Calculated properties

SiCl overlayer on CsCl-structured RuSi(110) with both Ru and Si exposed, 0.97 nm² surface supercell by rev-vdW-DF2 (remark: not checked against measurements; the surface itself rearranges) → Ē_f per adsorbate (θ = 12.3 nm⁻², zero of energy: SiH4(g), HCl(g), H2(g)) -0.58 eV
InGaZnO4 (R3m) containing 1.4×10²¹ cm⁻³ of Si_Zn defects (11.1% of Zn sites), crystal with separate Ga and Zn layers, neutral dopants in a periodic supercell, undoped r2SCAN lattice parameters, without SOC by HSE06 on r²SCAN geometries (remark: this method missed its lab check) → Fermi energy E_F above the valence-band maximum (VBM) 4.762 eV, increase in the optical gap ΔE_g,opt 1.774 eV, optical (conductivity) effective mass of electrons 0.606 m_0, unscreened free-carrier plasma energy 2.49 eV
SiMe2(NMe2)2 adsorbed on a free monolayer of WSe2, coverage 0.66 per nm², intact by rev-vdW-DF2//r²SCAN+rVV10 (remark: not checked against measurements) → energy of adsorption, negative when adsorption is favorable -0.49 eV
Ge(100)-(2×1) passivated with one Cl per dimer atom (two per dimer), etch step (*Ge)GeCl3 + Cl(g) → *Ge• + GeCl4(g) (Cl• breaking the last Ge-Ge back bond; once the site has reacted with 2 Cl2), surface unit cell of 1.28 nm² by rev-vdW-DF2//r²SCAN+rVV10 (remark: not checked against measurements; includes the strain of a crowded layer) → energy to desorb the gaseous product 0.32 eV